Formula	Symmetry	Method	Atomic volume [Å³/atom]
Y₃SnTe₂	Immm, #71	r2SCAN+rVV10	29.4
La₃CoAg	Pnma, #62	r²SCAN	28.4
La₈AsSe₄S₃	R3̄m, #166	r2SCAN+rVV10	27.2
LiNdSn2	Cmcm	r²SCAN	24.3
ordered ZnSn₀.₅Ge₀.₅N₂	Pmn2₁, #31	r²SCAN	12.3
C₁₄H₁₀ClN₃O₃S	P1̄, #2	r2SCAN+rVV10	10.8
KTl₂TaS₄	Pmn2₁, #31	r2SCAN+rVV10	31.5
PtIr2Te6	C2/m	r2SCAN+rVV10	24.6
Sr₂Mg₃Pt₂	C2/m, #12	r²SCAN	24.5
Au4InSb2	P-1	r²SCAN	22.9
Ba₄CuSb₃O₁₂	Im3̄m, #229	r²SCAN	14.1
C16H12F2N2O2	P-1	r2SCAN+rVV10	9.8